Calculated properties

Co2Ni8Pt(001) surface (space group C2/m, no. 12), thickness t = 10.7 Å; HISS (remark: doubtful: the cells may be in different spin or electronic states, so their differences needn't come from the stated change); D(E) averaged from about 0.2 eV below to about 0.2 eV above EF: 0.240 states/eV per atom; spin polarization near EF: -10.91 %; maximum atom-resolved spin moment: 2.374 Bohr magnetons
Br6CrLiRb2 (space group P-3m1, no. 164), sodium-for-rubidium substitution (Na_{Rb}), on 1 of 6 sublattice sites; r²SCANh; calculated largest gap near EF: 2.852 eV; calculated gap between the highest occupied and lowest unoccupied levels: 2.852 eV; M_tot per cell: 9 Bohr magnetons; maximum atom-resolved spin moment: 2.992 Bohr magnetons
AlPb2Ti5(101) surface (space group I4/mcm, no. 140), thickness t = 11.6 Å; DFT (r2SCAN); average distance from each atom to its closest neighbor: 2.728 Å; distance between the top and bottom atomic planes of the slab: 10.37 Å; shortest nearest-neighbor distance: 2.598 Å
AlAu2Ca2(100) surface (space group C2/c, no. 15), thickness t = 4.9 Å; DFT-PBEsol; vacuum work function: 2.91 eV
BaCuGa4Pt2 (space group R-3m, no. 166); PET-OMAD-S (machine-learned potential); elastic stiffness constant C11: 141.2 GPa; elastic stiffness constant C12: 88.03 GPa; elastic stiffness constant C13: 41.78 GPa; elastic stiffness constant C33: 99.54 GPa; elastic stiffness constant C44: 12.75 GPa
Ca5S8Y3 (space group R-3m, no. 166), lead-for-calcium substitution (Pb_{Ca}) (site 1 of 3), on 1 of 10 sublattice sites; DFT (r2SCAN); ΔE_sub: 4.17 eV
BiPSc2(11-20) surface (space group R-3m, no. 166), thickness t = 7.6 Å; BEEF-vdW; calculated band gap: 0.00 eV
Ga2LaZr2(100) surface (space group I4/mmm, no. 139), thickness t = 4.3 Å; MACE-MPA-0 (machine-learned potential); E_surf: 1.17 J/m2
Ga2Hf6Zn (space group P-62m, no. 189), neutral gallium on the hafnium site (Ga_{Hf}) (4-fold site), 27 atoms per supercell, pure elements as reference; DFT (r2SCAN); defect formation enthalpy ΔHf: -0.31 eV
MgLu2Ge2 (space group P4/mbm), (100) surface, 14.1 Å film; r²SCAN+SOC (remark: doubtful: it includes the strain energy of another functional's geometry); E_surf: 1.52 J/m2
Ba2CaMgPt4Ga4 (space group C2/m); MACE-MPA-0 (machine-learned potential); volume: 22.8 Å^3/atom
GaBP2 (space group Cmmm); DFT (r2SCAN); volume: 16.6 Å^3/atom
Fe3Ni(0001) surface (space group R-3m, no. 166), thickness t = 4.8 Å; DFT (r2SCAN); average distance from each atom to its closest neighbor: 2.355 Å; distance between the top and bottom atomic planes of the slab: 3.810 Å; shortest nearest-neighbor distance: 2.314 Å
In2Rh3Y3 (space group P6_3/mcm, no. 193), silver-for-indium substitution (Ag_{In}), on 1 of 8 sublattice sites; DFT-PBEsol; ΔE_sub: 0.75 eV
CoFe5Mn2 (space group I4mm, no. 107); PET-OMat-S (machine-learned potential); volume: 11.2 Å^3/atom
Al16Pt7Ti6 (space group Fm-3m, no. 225), gallium-for-aluminum substitution (Ga_{Al}) (13-fold site), on 1 of 16 sublattice sites; DFT-PBEsol; ΔE_sub: 0.53 eV
Ag2GaSiSr, (100) slab, thickness ≈ 9 Å, indices referred to the ordered cell, Au substituted for the outermost Ag; DFT (r2SCAN); vacuum work function: 3.52 eV
Co3W (space group I4/mmm, no. 139), copper-for-cobalt substitution (Cu_{Co}) (site 3 of 3), on 1 of 24 sublattice sites; DFT-PBEsol; D(E) averaged from about 0.4 eV below to about 0.4 eV above EF: 0.957 states/eV per atom; spin polarization near EF: -4.81 %; M_tot per cell: 2.949 Bohr magnetons; maximum atom-resolved spin moment: 0.292 Bohr magnetons
TaPt2S3Se3 (space group P3m1), neutral Pt vacancy (site 2 of 2), 36-atom cell; DFT (r2SCAN); D(E) averaged from about 0.4 eV below to about 0.4 eV above EF: 0.270 states/eV per atom
CPdTa2 (space group R-3m, no. 166), neutral tantalum vacancy (V_{Ta}), 28-atom supercell; HISS; D(E) averaged from about 0.4 eV below to about 0.4 eV above EF: 0.367 states/eV per atom
Mg2Hg2PbGe3As8 (space group C2); PET-OMat-S (machine-learned potential); heat of formation: -0.07 eV atom⁻¹
Cu3SbSe4 (space group P-43m, no. 215), neutral antimony vacancy (V_{Sb}), 32 atoms per supercell, pure elements as reference; DFT (LDA) (remark: doubtful: it includes the strain energy of another functional's geometry); defect formation enthalpy ΔHf: 2.10 eV
LiHg23Se12Te12 (space group Cm); BEEF-vdW; calculated gap between the highest occupied and lowest unoccupied levels: 0.000 eV
Ga3Mn(100) surface (space group P4_2/mnm, no. 136), thickness t = 9.2 Å; PBEsol+DMFT; largest local d moment surviving at long times in the paramagnet: 3.041 Bohr magnetons; largest unscreened (instantaneous) d-shell local moment: 3.288 Bohr magnetons
Fe3Mn (space group P6_3/mmc, no. 194); MEAM (force field); lowest optical phonon frequency at Γ (imaginary shown as negative): 100.1 cm-1
Ga5HfRu (space group P4/mmm, no. 123), scandium-for-hafnium substitution (Sc_{Hf}), on 1 of 4 sublattice sites; r²SCAN+SOC; D(E) averaged from about 0.4 eV below to about 0.4 eV above EF: 0.324 states/eV per atom
PbSSnTe(010) surface (space group P2_1/m, no. 11), thickness t = 8.6 Å; TASK; electron affinity (EA): 2.79 eV
InPd8(110) surface (space group I4/mmm, no. 139), thickness t = 17.6 Å; DFT (r2SCAN); E_surf: 1.69 J/m2
ordered Zr0.625Ti0.375N (space group P2/m, no. 10), neutral interstitial hydrogen atom (H_{i}), 32 atoms per supercell, pure elements as reference; hybrid DFT (HSE06) (remark: doubtful: it includes the strain energy of another functional's geometry); defect formation enthalpy ΔHf: 1.58 eV
Hf2Zn2Ga (space group P4/mbm), Hg substituting for Ga, 1 in 6; MACE-MPA-0 (machine-learned potential); ΔE_sub: 0.74 eV
S2Sr (space group C2/c, no. 15); DFT (r2SCAN); volume: 25.7 Å^3/atom
Fe4Hf5Mo(110) surface (space group P4/mmm, no. 123), thickness t = 8.8 Å; r²SCAN+rVV10; D(E) averaged from about 0.2 eV below to about 0.2 eV above EF: 0.871 states/eV per atom; spin polarization near EF: -26.13 %; maximum atom-resolved spin moment: 2.414 Bohr magnetons